Relaxed structures from a DFT study of an O vacancy near the interface of Al2SiO5 on GaN(0001)

They can include metastable forms and reference structures, such as a clean host or a free molecule. Learned potentials proposed many of the starting structures, and made any amorphous part.

A periodic cell (Al30Ga75H4N75O75Si15, charge +2), relaxed in r2SCAN:
274
Lattice="11.4785 0 0 -0.4415 11.47 0 0.5053 -0.5656 23.5528" pbc="T T T"
N 0.445 1.685 0.047
N 5.764 3.248 0.04
N 2.719 3.966 0.023
N 10.309 7.851 0.03
N 1.022 10.146 0.018
N 3.593 0.941 0.076
N 8.06 5.562 0.087
N 7.258 8.68 0.079
N 9.387 10.894 0.106
Ga 3.682 7.56 0.446
Ga 8.464 0.721 0.618
Ga 10.646 3.019 0.61
Ga 7.589 3.755 0.634
Ga 1.411 5.296 0.552
Ga 9.892 6.016 0.577
Ga 6.723 6.88 0.611
Ga 0.616 8.33 0.603
Ga 5.856 9.854 0.648
Ga 2.833 10.556 0.59
Ga 5.351 1.462 0.7
Ga 2.225 2.208 0.676
Ga 4.465 4.575 0.653
Ga 8.98 9.088 0.734
Ga -0.311 11.387 0.707
N 1.422 5.287 2.527
N 9.822 6.035 2.548
N 3.628 7.559 2.477
N 8.471 0.686 2.567
N 5.38 1.449 2.614
N 2.281 2.198 2.608
N 10.665 2.979 2.572
N 7.585 3.74 2.569
N 4.496 4.511 2.588
N 6.723 6.815 2.573
N 0.572 8.322 2.551
N 5.843 9.874 2.596
N 2.762 10.614 2.558
N -0.342 11.376 2.63
N 8.959 9.095 2.653
Ga 6.713 0.173 3.244
Ga 3.608 0.918 3.237
Ga 0.512 1.704 3.235
Ga 8.909 2.47 3.222
Ga 5.819 3.245 3.227
Ga 2.727 3.999 3.201
Ga 11.139 4.764 3.188
Ga 8.047 5.537 3.19
Ga 4.948 6.307 3.179
Ga 1.894 7.05 3.188
Ga 10.288 7.804 3.216
Ga 7.166 8.588 3.224
Ga 4.071 9.326 3.187
Ga 1.003 10.102 3.219
Ga 9.363 10.888 3.249
N 11.134 4.744 5.147
N 4.942 6.277 5.14
N 6.708 0.167 5.195
N 3.612 0.919 5.189
N 0.522 1.688 5.19
N 8.909 2.453 5.175
N 5.821 3.223 5.174
N 2.732 3.978 5.16
N 8.035 5.51 5.151
N 1.867 7.042 5.15
N 10.262 7.807 5.171
N 7.151 8.574 5.179
N 4.061 9.331 5.153
N 0.977 10.105 5.175
N 9.353 10.878 5.194
Ga 11.564 -0.102 5.818
Ga 8.473 0.673 5.828
Ga 5.376 1.442 5.812
Ga 2.29 2.2 5.814
Ga 10.677 2.968 5.795
Ga 7.585 3.73 5.799
Ga 4.495 4.501 5.79
Ga 1.417 5.258 5.783
Ga 9.806 6.016 5.769
Ga 6.701 6.782 5.782
Ga 3.633 7.548 5.789
Ga 0.551 8.319 5.8
Ga 8.922 9.08 5.792
Ga 5.818 9.841 5.807
Ga 2.742 10.597 5.814
N 1.416 5.244 7.743
N 9.798 6.001 7.722
N 6.688 6.762 7.741
N 3.637 7.53 7.738
N 11.541 -0.112 7.789
N 8.469 0.66 7.792
N 5.366 1.435 7.771
N 2.284 2.183 7.787
N 10.672 2.956 7.756
N 7.576 3.708 7.764
N 4.489 4.479 7.753
N 0.55 8.325 7.763
N 8.913 9.067 7.75
N 5.809 9.833 7.771
N 2.734 10.589 7.779
Ga 8.027 5.504 8.341
Ga 10.25 7.786 8.329
Ga 6.686 0.154 8.376
Ga 3.612 0.897 8.405
Ga 0.504 1.675 8.386
Ga 8.913 2.451 8.391
Ga 5.803 3.217 8.403
Ga 2.736 3.976 8.394
Ga 11.128 4.74 8.353
Ga 4.927 6.249 8.411
Ga 1.88 7.03 8.358
Ga 7.144 8.543 8.361
Ga 4.044 9.295 8.417
Ga 0.968 10.116 8.422
Ga 9.332 10.834 8.423
N 6.665 0.159 10.339
N 11.135 4.735 10.322
N 8.03 5.502 10.295
N 1.891 7.025 10.293
N 10.268 7.759 10.267
N 7.134 8.518 10.308
N 3.597 0.882 10.38
N 0.48 1.669 10.356
N 8.917 2.455 10.377
N 5.795 3.208 10.386
N 2.726 3.967 10.382
N 4.913 6.208 10.382
N 4.034 9.263 10.38
N 0.945 10.148 10.424
N 9.282 10.814 10.429
Ga 0.546 8.296 10.827
Ga 8.407 0.676 10.945
Ga 2.259 2.171 10.898
Ga 7.576 3.746 10.915
Ga 1.418 5.28 10.906
Ga 9.792 6.005 10.866
Ga 6.674 6.749 10.92
Ga 5.814 9.808 10.884
Ga 11.477 -0.093 11.01
Ga 5.344 1.408 10.962
Ga 10.681 2.977 10.962
Ga 8.901 8.96 10.995
Ga 4.471 4.457 11.082
Ga 3.618 7.489 11.102
Ga 2.758 10.555 11.063
H 9.082 8.524 12.473
O 0.862 8.216 12.609
O 6.748 6.407 12.741
O 5.928 9.814 12.679
O 2.198 2.035 12.77
O 7.541 3.762 12.815
O 1.22 5.432 12.816
O 9.708 5.593 12.754
O 11.072 0.354 12.873
O 8.199 0.967 12.861
O 5.358 1.634 12.879
O 11.059 3.155 12.868
O 3.641 7.056 12.905
O 3.179 10.517 12.864
O 4.179 4.022 13.007
Al 11.167 4.839 13.421
Al 0.548 1.787 13.53
Al 6.984 2.163 13.471
Al 8.099 5.389 13.521
Al 3.783 2.078 13.678
Al 9.497 0.118 13.773
Al 2.306 6.457 13.797
O 8.219 9.959 13.96
Si 0.585 8.632 14.099
Si 6.547 10.003 14.095
Al 6.255 7.019 14.368
Si 2.699 10.647 14.366
Si 4.337 4.558 14.545
O 1.158 10.086 14.472
O 10.609 8.215 14.62
O 8.046 6.889 14.684
O 3.08 0.771 14.761
Al 8.909 8.437 14.813
O 5.537 5.526 14.931
O 1.437 7.494 14.958
O 6.013 8.67 15.013
O 6.526 -0.344 15.142
O 6.795 2.603 15.125
O 2.924 5.262 15.079
O 11.185 5.388 15.144
O 0.74 1.97 15.205
O 8.73 4.348 15.216
O 9.744 0.78 15.286
O 4.213 3.035 15.254
O 3.554 10.062 15.669
Si 9.959 4.986 16.147
Al 1.932 1.325 16.222
Si 7.7 3.35 16.178
Al 0.175 7.069 16.29
O 8.815 9.189 16.315
Al 5.408 10.025 16.368
O 1.604 -0.353 16.948
Al 9.696 1.048 16.924
Al 2.531 4.908 16.867
O 9.837 6.399 16.948
Al 4.415 2.611 17.097
O 10.292 3.765 17.078
O 11.472 8.573 17.126
O 8.244 2.095 17.151
O 1.709 3.373 17.235
O 7.134 4.463 17.167
O 3.417 1.219 17.264
O 1.538 6.317 17.323
Al 2.957 10.795 17.299
O 4.137 4.353 17.469
O 6.713 9.749 17.666
O 4.109 7.177 17.777
Si 8.339 9.583 17.751
O 6.836 6.993 17.872
Si 0.642 9.805 17.855
O 4.563 10.647 17.858
Al 11.64 3.166 17.989
O 9.406 -0.35 18.088
O 11.055 1.483 18.059
O 2.199 9.294 18.183
O 5.775 2.678 18.311
Al 5.757 4.526 18.25
Al 8.567 6.816 18.312
Al 2.487 7.5 18.406
Al 7.336 1.873 18.724
Si 5.458 7.213 18.681
O 8.792 8.484 18.824
O 11.344 10.367 19.112
Al 5.706 10.327 19.173
Al 10.69 0.181 19.267
O 7.087 0.32 19.334
O 8.87 5.408 19.337
O 11.223 3.958 19.507
O 5.501 5.73 19.526
O 5.233 8.576 19.572
O 8.674 2.687 19.683
Si 9.588 4.097 19.846
O 2.12 6.988 19.999
O 10.577 0.933 20.906
O 5.377 10.466 21.105
O 2.391 4.745 21.221
O 1.695 -0.349 21.306
O 4.615 2.431 21.326
O 1.413 2.569 21.264
O 6.58 4.167 21.31
O 11.561 5.974 21.341
O 9.392 7.562 21.31
O 3.003 9.152 21.317
O 9.885 3.762 21.445
Al 0.375 4.223 21.443
Si 2.58 6.369 21.412
O 4.175 6.758 21.438
O 6.497 7.477 21.38
O 0.336 8.616 21.41
Al 4.71 8.613 21.442
O 7.932 10.142 21.361
O 7.315 1.455 21.545
Al 9.228 2.057 21.524
Al 5.773 5.846 21.469
Si 7.158 -0.318 21.737
Al 0.776 1.014 21.744
Al 3.054 3.187 21.726
Al 7.94 8.36 21.743
Si 10.88 7.343 21.809
Si 1.564 9.62 21.788
Si 6.121 2.727 21.866
H 4.121 0.379 22.607
H 8.579 4.958 22.621
H 9.872 10.29 22.638
N 2.354 6.525 23.276
N 9.377 1.911 23.437
N 11.684 4.169 23.446
N 4.678 8.78 23.45
N 7.161 -0.34 23.509
N 5.53 5.694 23.465

A periodic cell (Al30Ga75H4N75O75Si15, charge +1, net moment 1 μB), relaxed in r2SCAN:
274
Lattice="11.4785 0 0 -0.4415 11.47 0 0.5053 -0.5656 23.5528" pbc="T T T"
N 3.586 0.939 0.027
N 10.286 7.851 0.046
N 7.236 8.619 0.033
N 0.993 10.14 0.023
N 0.457 1.676 0.067
N 2.708 3.971 0.063
N 8.065 5.561 0.087
N 9.378 10.878 0.069
Ga 8.453 0.724 0.51
Ga 5.379 1.472 0.539
Ga 3.643 7.555 0.51
Ga 10.669 3.017 0.638
Ga 7.601 3.755 0.627
Ga 4.471 4.565 0.649
Ga 1.407 5.295 0.609
Ga 9.884 6.007 0.601
Ga 6.696 6.842 0.632
Ga 0.591 8.332 0.646
Ga 5.845 9.846 0.552
Ga 2.815 10.562 0.583
Ga 2.237 2.204 0.692
Ga 8.94 9.085 0.723
Ga -0.334 11.383 0.719
N 8.466 0.687 2.485
N 5.394 1.444 2.495
N 3.617 7.561 2.509
N 5.844 9.882 2.517
N 2.753 10.616 2.543
N 2.287 2.194 2.613
N 10.676 2.981 2.585
N 7.596 3.742 2.558
N 4.5 4.506 2.583
N 1.419 5.289 2.564
N 9.824 6.036 2.559
N 6.719 6.81 2.581
N 0.561 8.328 2.576
N 8.945 9.096 2.635
N -0.35 11.375 2.633
Ga 6.715 0.181 3.183
Ga 3.635 0.921 3.203
Ga 0.518 1.7 3.249
Ga 8.91 2.458 3.201
Ga 5.826 3.227 3.191
Ga 2.734 3.997 3.212
Ga 11.136 4.764 3.218
Ga 8.048 5.534 3.2
Ga 4.944 6.3 3.188
Ga 1.883 7.056 3.22
Ga 10.274 7.81 3.231
Ga 7.153 8.595 3.209
Ga 4.076 9.338 3.17
Ga 0.999 10.109 3.232
Ga 9.346 10.893 3.232
N 6.718 0.172 5.143
N 5.829 3.218 5.145
N 4.946 6.279 5.139
N 4.069 9.339 5.135
N 3.628 0.922 5.16
N 0.527 1.687 5.197
N 8.918 2.45 5.156
N 2.735 3.981 5.165
N 11.134 4.748 5.168
N 8.045 5.514 5.154
N 1.864 7.048 5.17
N 10.263 7.813 5.18
N 7.155 8.581 5.162
N 0.979 10.108 5.181
N 9.356 10.881 5.179
Ga 11.565 -0.101 5.83
Ga 8.476 0.675 5.818
Ga 5.389 1.44 5.794
Ga 2.302 2.197 5.81
Ga 10.68 2.968 5.804
Ga 7.594 3.728 5.787
Ga 4.504 4.498 5.782
Ga 1.421 5.261 5.801
Ga 9.811 6.025 5.794
Ga 6.707 6.787 5.776
Ga 3.637 7.555 5.786
Ga 0.55 8.326 5.823
Ga 8.925 9.087 5.799
Ga 5.826 9.855 5.787
Ga 2.749 10.605 5.808
N 4.498 4.488 7.741
N 9.813 6.018 7.749
N 6.699 6.77 7.73
N 3.64 7.537 7.731
N 5.823 9.849 7.746
N 11.551 -0.113 7.804
N 8.483 0.668 7.784
N 5.381 1.439 7.754
N 2.292 2.184 7.782
N 10.681 2.962 7.766
N 7.595 3.717 7.752
N 1.42 5.253 7.757
N 0.557 8.33 7.786
N 8.93 9.075 7.759
N 2.737 10.593 7.774
Ga 8.037 5.514 8.344
Ga 7.153 8.553 8.347
Ga 6.704 0.163 8.373
Ga 3.625 0.9 8.393
Ga 0.513 1.678 8.395
Ga 8.922 2.456 8.402
Ga 5.819 3.229 8.379
Ga 2.744 3.979 8.387
Ga 11.137 4.744 8.377
Ga 4.938 6.261 8.398
Ga 1.89 7.036 8.379
Ga 10.264 7.801 8.376
Ga 4.061 9.302 8.394
Ga 9.34 10.844 8.442
Ga 0.978 10.115 8.451
N 6.691 0.174 10.34
N 5.816 3.235 10.348
N 8.045 5.521 10.3
N 1.911 7.025 10.321
N 10.295 7.777 10.334
N 7.145 8.532 10.28
N 4.063 9.266 10.341
N 3.618 0.884 10.369
N 0.491 1.669 10.373
N 8.928 2.468 10.395
N 2.734 3.97 10.367
N 11.146 4.74 10.356
N 4.931 6.232 10.367
N 0.964 10.136 10.479
N 9.296 10.827 10.455
Ga 5.368 1.439 10.921
Ga 2.278 2.173 10.882
Ga 7.584 3.767 10.915
Ga 1.437 5.275 10.932
Ga 9.8 6.013 10.896
Ga 6.689 6.773 10.912
Ga 0.586 8.287 10.909
Ga 5.83 9.82 10.864
Ga 11.49 -0.09 11.045
Ga 8.424 0.692 10.982
Ga 10.694 2.977 10.99
Ga 4.487 4.482 11.039
Ga 8.89 8.977 11.016
Ga 2.801 10.553 11.049
Ga 3.651 7.51 11.105
H 8.921 8.548 12.496
O 6.766 6.47 12.742
O 1.008 8.108 12.724
O 5.997 9.785 12.658
O 5.392 1.727 12.803
O 2.226 2.039 12.756
O 7.546 3.811 12.821
O 9.702 5.603 12.796
O 3.317 10.336 12.807
O 11.087 0.383 12.922
O 8.238 1.026 12.916
O 11.088 3.153 12.925
O 4.182 4.143 12.917
O 1.221 5.443 12.857
O 3.647 7.112 12.92
Al 11.168 4.845 13.443
Al 0.618 1.787 13.54
Al 6.985 2.217 13.462
Al 8.073 5.43 13.54
Al 3.821 2.118 13.632
Al 2.183 6.686 13.735
Al 9.526 0.175 13.847
O 8.184 10.062 14.034
Si 0.564 8.775 14.122
Si 6.521 10.054 14.096
O 1.263 10.203 14.338
Si 2.849 10.671 14.283
Si 4.252 4.72 14.437
Al 6.248 7.08 14.361
O 10.51 8.678 14.434
O 3.466 0.738 14.645
O 8.053 6.961 14.703
Al 8.861 8.548 14.845
O 5.531 5.569 14.886
O 6.007 8.729 15.039
O 6.455 -0.281 15.109
O 6.68 2.57 15.109
O 3.943 3.197 15.112
O 2.957 5.542 15.088
O 1.246 7.576 15.062
O 0.911 1.893 15.216
O 11.095 5.375 15.178
O 8.576 4.314 15.322
O 9.866 0.772 15.4
O 3.528 9.997 15.688
Si 9.855 4.91 16.155
Si 7.478 3.276 16.268
Al 0.146 6.934 16.406
O 8.773 9.254 16.389
Al 5.337 10.151 16.357
Al 1.132 0.941 16.576
Al 3.293 2.746 16.74
O 0.914 10.714 16.816
Al 2.87 5.332 16.948
Al 9.562 1.175 16.99
O 10.308 3.664 17.039
O 9.751 6.319 16.963
O 1.794 3.69 17.118
O 8.075 2.054 17.244
O 6.86 4.365 17.22
Al 2.802 10.757 17.223
O 2.823 1.132 17.26
O 11.269 8.345 17.343
O 1.491 6.35 17.416
O 4.116 4.112 17.526
O 3.928 6.784 17.663
O 6.656 9.907 17.713
O 6.767 6.996 17.802
Si 8.286 9.642 17.82
O 11.335 1.456 17.882
Al 0.295 3.335 17.901
Si 0.518 9.588 17.944
O 4.438 10.766 17.869
O 9.388 -0.246 18.185
O 2.136 9.23 18.203
Al 8.484 6.789 18.286
Al 5.636 4.166 18.448
Al 2.454 7.492 18.483
Si 5.356 6.998 18.559
O 8.672 8.472 18.848
O 5.984 2.632 19.085
Al 5.526 10.159 19.152
O 11.308 10.338 19.151
Al 10.751 0.226 19.291
Al 7.442 1.822 19.314
O 8.886 5.337 19.252
O 4.937 8.401 19.294
O 11.371 4.061 19.433
O 9.103 2.568 19.517
O 5.394 5.628 19.484
O 7.165 0.091 19.836
Si 9.732 4.1 19.752
O 2.072 6.994 20.035
O 10.65 0.952 20.921
O 5.344 10.119 21.017
O 1.707 -0.356 21.297
O 7.509 2.004 21.287
O 1.453 2.556 21.279
O 2.36 4.728 21.255
O 9.386 7.301 21.293
O 6.374 7.505 21.287
O 2.924 9.097 21.32
O 8.026 9.868 21.295
O 4.667 2.595 21.387
O 10.003 3.849 21.378
O 6.63 4.427 21.39
O 0.294 6.033 21.446
O 0.225 8.66 21.419
Si 6.765 10.85 21.436
Al 9.341 2.16 21.55
Al 0.454 4.229 21.488
Al 5.664 5.89 21.489
Si 2.427 6.357 21.476
O 4.06 6.715 21.459
Al 4.603 8.494 21.472
Al 7.936 8.153 21.702
Al 0.821 1.013 21.777
Si 6.209 2.939 21.795
Al 3.081 3.207 21.771
Si 10.878 7.321 21.845
Si 1.508 9.609 21.805
H 4.057 0.371 22.559
H 8.555 4.987 22.62
H 9.893 10.237 22.603
N 7.18 -0.311 23.218
N 2.323 6.525 23.34
N 9.421 1.937 23.427
N 4.635 8.76 23.447
N 6.311 2.72 23.534
N 11.691 4.168 23.467
N 5.484 5.721 23.497

A periodic cell (Al30Ga75H4N75O75Si15, charge +1, net moment 1 μB), relaxed in r2SCAN:
274
Lattice="11.4785 0 0 -0.4415 11.47 0 0.5053 -0.5656 23.5528" pbc="T T T"
N 3.599 0.967 0.035
N 1.014 10.175 0.033
N 0.477 1.704 0.057
N 2.707 4.007 0.077
N 8.089 5.593 0.068
N 10.306 7.878 0.063
N 7.264 8.663 0.062
N 9.4 10.911 0.08
Ga 8.473 0.76 0.502
Ga 5.394 1.537 0.5
Ga 7.578 3.776 0.54
Ga 3.652 7.583 0.502
Ga 10.693 3.04 0.645
Ga 4.52 4.559 0.573
Ga 1.438 5.347 0.623
Ga 9.885 6.049 0.617
Ga 6.708 6.875 0.612
Ga 0.609 8.368 0.645
Ga 5.858 9.874 0.559
Ga 2.836 10.593 0.583
Ga 2.255 2.236 0.683
Ga 8.966 9.118 0.729
Ga -0.31 11.417 0.714
N 8.484 0.721 2.486
N 5.408 1.48 2.485
N 7.608 3.773 2.513
N 3.626 7.596 2.52
N 5.858 9.914 2.532
N 0.109 -0.059 2.637
N 2.302 2.227 2.614
N 10.697 3.013 2.595
N 4.521 4.53 2.55
N 1.437 5.329 2.58
N 9.835 6.072 2.575
N 6.736 6.844 2.578
N 0.575 8.365 2.586
N 8.965 9.133 2.648
N 2.769 10.652 2.555
Ga 6.726 0.219 3.166
Ga 3.655 0.957 3.191
Ga 0.538 1.734 3.245
Ga 8.918 2.501 3.174
Ga 5.843 3.263 3.16
Ga 2.761 4.032 3.187
Ga 11.153 4.801 3.212
Ga 8.055 5.559 3.177
Ga 4.955 6.324 3.155
Ga 1.899 7.097 3.224
Ga 10.29 7.847 3.231
Ga 7.169 8.626 3.198
Ga 4.09 9.37 3.167
Ga 1.016 10.145 3.23
Ga 9.364 10.931 3.226
N 6.731 0.207 5.136
N 8.93 2.489 5.141
N 5.843 3.256 5.13
N 8.057 5.55 5.143
N 4.953 6.317 5.125
N 4.08 9.375 5.143
N 3.642 0.958 5.161
N 0.545 1.722 5.2
N 2.749 4.018 5.156
N 11.148 4.787 5.169
N 1.876 7.089 5.179
N 10.278 7.853 5.185
N 7.167 8.62 5.162
N 0.995 10.145 5.188
N 9.372 10.918 5.181
Ga 11.582 -0.065 5.824
Ga 8.488 0.714 5.796
Ga 5.406 1.478 5.774
Ga 2.319 2.237 5.799
Ga 10.693 3.004 5.785
Ga 7.607 3.766 5.766
Ga 4.518 4.539 5.761
Ga 1.438 5.301 5.79
Ga 9.822 6.065 5.781
Ga 6.713 6.822 5.755
Ga 3.65 7.591 5.786
Ga 0.563 8.364 5.825
Ga 8.935 9.122 5.791
Ga 5.837 9.892 5.781
Ga 2.764 10.641 5.807
N 5.401 1.472 7.739
N 7.609 3.757 7.734
N 4.506 4.532 7.726
N 9.828 6.065 7.74
N 6.703 6.809 7.713
N 3.645 7.578 7.742
N 5.829 9.886 7.748
N 11.571 -0.077 7.804
N 8.496 0.704 7.763
N 2.309 2.225 7.782
N 10.697 2.996 7.75
N 1.434 5.299 7.75
N 0.568 8.372 7.791
N 8.938 9.111 7.756
N 2.75 10.631 7.784
Ga 5.826 3.268 8.346
Ga 8.046 5.561 8.321
Ga 7.157 8.587 8.339
Ga 6.724 0.198 8.364
Ga 3.648 0.94 8.38
Ga 0.527 1.715 8.381
Ga 8.935 2.491 8.374
Ga 2.754 4.03 8.376
Ga 11.149 4.784 8.353
Ga 4.947 6.303 8.396
Ga 1.893 7.08 8.396
Ga 10.278 7.847 8.383
Ga 4.071 9.339 8.412
Ga 9.352 10.882 8.419
Ga 0.993 10.148 8.458
N 6.726 0.206 10.334
N 5.814 3.274 10.302
N 11.154 4.775 10.317
N 8.056 5.575 10.265
N 1.896 7.073 10.342
N 10.31 7.839 10.347
N 7.14 8.566 10.27
N 3.652 0.932 10.358
N 0.507 1.704 10.372
N 8.942 2.5 10.357
N 2.736 4.024 10.36
N 4.931 6.277 10.368
N 4.063 9.305 10.374
N 9.315 10.866 10.418
N 0.982 10.174 10.495
Ga 2.305 2.219 10.842
Ga 7.589 3.813 10.848
Ga 5.416 1.481 10.902
Ga 9.819 6.06 10.868
Ga 6.698 6.806 10.928
Ga 5.842 9.856 10.878
Ga 11.496 -0.065 11.02
Ga 8.466 0.725 10.979
Ga 10.698 3.025 10.955
Ga 4.502 4.522 11.02
Ga 1.423 5.317 10.95
Ga 0.594 8.333 10.986
Ga 8.884 9.027 11.004
Ga 3.639 7.533 11.136
Ga 2.815 10.612 11.06
H 8.828 8.698 12.493
O 2.288 2.052 12.725
O 7.542 3.849 12.702
O 9.752 5.699 12.724
O 6.743 6.466 12.743
O 5.975 9.851 12.672
O 5.511 1.76 12.793
O 1.139 5.496 12.846
O 1.04 8.215 12.825
O 3.295 10.548 12.843
O 11.107 0.379 12.915
O 8.376 1.049 12.902
O 11.113 3.163 12.894
O 4.202 4.121 12.895
O 3.556 7.096 12.933
Al 0.65 1.787 13.415
Al 7.143 2.276 13.423
Al 3.94 2.232 13.521
Al 11.112 4.85 13.484
Al 8.129 5.472 13.507
Al 2.073 6.729 13.778
Al 9.574 0.141 13.913
Si 6.443 10.067 14.141
O 8.101 10.137 14.147
Si 0.496 8.868 14.224
O 10.414 9.016 14.235
Si 2.854 10.763 14.344
Si 4.17 4.756 14.426
Al 6.264 7.066 14.404
O 1.28 10.287 14.447
O 8.059 7.072 14.636
O 3.507 0.884 14.694
O 8.685 4.494 14.862
O 5.447 5.59 14.874
Al 8.856 8.618 14.853
O 2.832 5.501 15.041
O 5.945 8.721 15.045
O 0.995 1.615 15.108
O 7.132 2.341 15.105
O 3.835 3.212 15.078
O 0.987 7.561 15.142
O 6.333 -0.301 15.161
O 11.183 5.143 15.273
O 10.069 0.609 15.557
O 3.511 10.008 15.679
Al 2.613 1.987 15.948
Si 9.725 4.675 16.006
Al 0.438 0.365 16.27
Al 5.309 10.077 16.414
O 8.795 9.092 16.472
Si 6.597 2.484 16.588
Al 11.554 6.633 16.552
O 11.426 10.162 16.625
O 10.05 3.226 16.739
O 1.694 3.316 16.848
Al 2.693 4.841 16.862
O 9.692 6.019 16.947
O 2.274 0.539 17
Al 9.409 1.296 17.064
O 6.661 3.953 17.228
Al 2.761 10.541 17.277
O 1.561 6.083 17.365
O 7.695 1.557 17.503
Al 11.639 3.056 17.642
O 4.023 7.087 17.652
O 6.626 9.87 17.716
O 11.201 1.277 17.831
O 3.963 4.207 17.788
O 6.772 6.886 17.753
O 11.218 7.83 17.784
Si 8.254 9.572 17.868
O 4.372 10.668 17.931
O 1.937 9.12 17.984
Si 0.242 9.318 17.952
O 9.338 -0.357 18.242
Al 8.477 6.701 18.269
Al 2.419 7.348 18.352
Al 5.503 4.184 18.549
Si 5.38 7.05 18.563
O 8.583 8.386 18.903
O 11.286 4.06 18.99
Al 5.537 10.163 19.21
O 11.3 10.191 19.217
Al 10.735 0.088 19.273
O 8.843 5.29 19.297
Al 7.485 1.776 19.357
O 9.14 2.53 19.387
O 5.43 5.703 19.544
O 5.131 8.426 19.453
O 6.166 2.888 19.607
Si 9.782 4.058 19.617
O 7.094 0.09 19.873
O 2.103 7.003 19.981
O 10.682 0.902 20.89
O 5.308 10.185 21.116
O 10.181 3.778 21.228
O 1.757 -0.333 21.299
O 7.643 1.958 21.305
O 1.418 2.611 21.308
O 2.343 4.773 21.297
O 9.394 7.341 21.325
O 2.936 9.073 21.332
O 8.021 9.922 21.313
O 4.607 2.605 21.415
O 0.272 6.044 21.427
Si 2.457 6.409 21.438
O 6.391 7.541 21.409
Al 9.434 2.136 21.528
Si 6.225 2.965 21.499
O 6.695 4.501 21.491
Al 5.695 5.924 21.487
O 4.079 6.736 21.485
Al 4.648 8.508 21.462
O 0.25 8.673 21.454
Si 6.747 10.887 21.483
Al 0.484 4.27 21.615
Al 7.955 8.202 21.713
Al 0.84 1.026 21.752
Al 3.061 3.246 21.779
Si 1.535 9.626 21.805
Si 10.888 7.342 21.852
H 4.061 0.402 22.567
H 8.558 5.049 22.6
H 9.916 10.266 22.614
N 7.2 -0.289 23.263
N 2.329 6.564 23.343
N 9.471 1.969 23.42
N 6.325 2.728 23.408
N 11.7 4.211 23.526
N 5.49 5.755 23.524
N 4.646 8.788 23.474
